[TASK] a Si vacancy with added 2 H near the interface of HfSiO4 on Si(001), 3.1 Å into the Si from interface 1, the upper (001) face of Si against HfSiO4 (remark: one site in one model; one charge is only metastable; the same calculation in HSE06 missed its lab check): transition level above valence band of Si (+2/+1) = -0.33 eV, transition level above valence band of Si (-1/-2) = 1.40 eV
[DFT (r2SCAN)] α-Al2O3 (space group R-3c), P incorporated on the Al sublattice, charge -4, C1 symmetry, atom: the defect's P, with 2 O and 2 Al as neighbours: on-site force constant (stiffest axis, with all other atoms held) = 26.3 eV/Å², on-site force constant (middle axis, with all other atoms held) = 22.2 eV/Å², on-site force constant (softest axis, with all other atoms held) = 16.2 eV/Å²
[HSE06 ΔSCF on r2SCAN geometries] amorphous In-Ga-Zn-O (In:Ga:Zn = 4:1:1), In atom (neighbours O at 2.04, 2.09, 2.11, 2.21 and 2.38 Å; nearest metal Zn at 3.13 Å; 2.57 Å from the defect) at interstitial H (charge +1; as a hydroxyl; nearest metals In at 2.6 Å, In at 2.7 Å, In at 2.7 Å, In at 3.0 Å and In at 3.1 Å) (remark: not checked against measurements; a learned potential made the glass; without the cell's charged background, about 0.2 eV higher per unit of positive charge): core-level In 3d binding-energy shift (relative to its element's mean in the defect-free film) = 0.37 eV
[DFT-PBEsol] antipolar orthorhombic (Pbca) ZrO2, clamped to the polar phase's (011) plane at 0% biaxial strain, in its own lowest orientation (remark: not checked against measurements): calculated band gap = 3.81 eV
[RPBE at r2SCAN's lattice] zinc blende GaAs (space group F-43m), defect pair of B incorporated on the Ga sublattice and an As-on-Ga antisite, Cs geometry, charge q = +2: mean distance from B to 4 As neighbours (for the defect's B, 64-site cell, one k-point) = 2.160 Å
[DFT (r2SCAN)] Si (space group Fd-3m), Ru interstitial at the interstitial-type Frank partial dislocation, Burgers vector 1/3⟨111⟩, line along ⟨110⟩, fault plane (111), core structure: 5/7 ring, with every atom fourfold, one defect per 15.4 Å of line (remark: this method missed its lab check): binding energy to the dislocation (positive if they attract, Fermi level 0.16 eV above the valence band) = 1.19 eV, binding energy to the dislocation (positive if they attract, Fermi level 0.42 eV above the valence band) = 1.19 eV
[DFT-PBEsol] Co (space group P6_3/mmc), self-supporting film (orientation (0001), thickness 1.19 nm), 6 atomic layers thick, top surface covered by an ordered oxygen overlayer at 9.6 atoms nm⁻²: density of states at the Fermi level (per atom of the conductor) = 0.952 states/(eV atom)
[DFT (r2SCAN)] Ru (space group P6_3/mmc), (0001) cleavage through a layer of substitutional Cu on Ru sites, 1 Cu per primitive in-plane unit cell (planar density 15.79 × 10¹⁴ cm⁻²), electrically neutral cell, fracture plane between layers originally 2.13 Å apart (remark: not checked against measurements): change in the rigid work of separation per Cu atom (from the pure crystal's) = -0.77 eV, peak traction (in rigid separation) = 26.3 GPa, relative change in the peak traction (from the pure crystal's) = -31.9 %
[optB88-vdW//rev-vdW-DF2] the reaction Co(CH3CH(CH3)NCHCHNC(CH3)CH3)(iPr-dad)* → Co(iPr-dad)* + CH3CH(CH3)NCHCHNC(CH3)CH3* on Al/Co-terminated CoAl(110), iPr-dad: 1,4-diisopropyl-1,4-diazabutadiene (remark: the same calculation in rev-vdW-DF2 missed its lab check; the program warned about an electronic state; the barrier may be far too high, as the path may not begin at the reactant's lowest pose): activation barrier from the adsorbed reactant = 0.96 eV
[DFT (r2SCAN)] interstitial H in a non-crystalline In-Hf-Zn mixed oxide (In:Hf:Zn = 3:1:2 by moles of metal), charge state -1, H forms a hydroxyl on an O with one Zn (1.96 Å) and two In neighbours (2.23, 2.25 Å), nearest other O 1.79 Å from H (remark: a learned potential made the glass; this method's wavenumbers just missed their lab check): harmonic O-H stretch wavenumber = 3418 cm-1, O-H bond length = 0.981 Å, Bader charge of H = 0.58 e
[DFT (r2SCAN)] Ni (space group Fm-3m), under uniaxial tension along [100], all other stress components relaxed (remark: past the first instability in PBEsol): true tensile stress (at 30% tensile strain) = 39.4 GPa, true tensile stress (at 32.5% tensile strain) = 39.7 GPa, true tensile stress (at 35% tensile strain) = 39.6 GPa, true tensile stress (at 37.5% tensile strain) = 39.2 GPa, true tensile stress (at 40% tensile strain) = 38.6 GPa
[rev-vdW-DF2] substitutional Mg replacing one Si atom in the outermost plane of the Si-terminated C49-TiSi2(021) surface, a < c < b setting (remark: this method missed its lab check on pure metals; the real surface would probably be partly covered by its own adatoms; metastable, as the impurity lies lower away from the site): substitution energy (Mg taken from solid Mg, Si returned to solid Si) = 0.05 eV, segregation energy (from the like site 5.4 Å deep, negative if this site is favored) = -1.23 eV